Simulation summary

A surface Ru atom (bonded to O and 9 Ru, and to O of the adsorbate; 0.9 Å below the adsorbate-free surface's top heavy atom) beside intact adsorbed Hf(MeCp)2Me(OMe) on Ru(0001), with a quarter layer of O in hcp hollows (2×2) (coverage 0.57 per nm²) was studied in r2SCAN+rVV10 (remark: at best metastable, as a reacted form is lower), where its bond length Ru-O equals 2.12 Å, its shortest bond length Ru-Ru equals 2.55 Å, its longest bond length Ru-Ru equals 2.92 Å and its bond length Ru-O (to the adsorbate) equals 2.21 Å.